Crystal; Symmetry; Theory; Remark; m_e* [m₀]
triclinic Zn₂HgCd₃Se₆; P1; vdW-DF-C09; -; 0.05
CdCu2SiSe4; I-42m; DFT-r2SCAN; -; 0.11
Rb2GeF4Br2; I4/mmm; PBEsol+D3(BJ); -; 0.60
cubic aluminium arsenate; Fd3̄m; TASK; -; 0.41
Ag2HgBr2I2; P1; DFT-PBEsol; -; 0.21
orthorhombic SnCaSSe; Pmm2; DFT-r2SCAN; doubtful: the gap is so narrow that the bands may be inverted; 0.20
RbAlSi; P63/mmc; DFT-PBEsol; doubtful: the gap is so narrow that the bands may be inverted; 0.22
antiperovskite Mg₃NBi; -; TM; -; 0.20
monoclinic Pb₂Na₂Se₃; C2/m; DFT-PBEsol; -; 0.48
monoclinic BiLaCs₂S₄; P2/m; DFT (LDA); -; 0.38
monoclinic Li₃Fr₂I₅; C2/m; DFT-PBEsol; -; 0.29
CdSn4S5; I4; vdW-DF3-opt1; doubtful: the gap is so narrow that the bands may be inverted; 0.22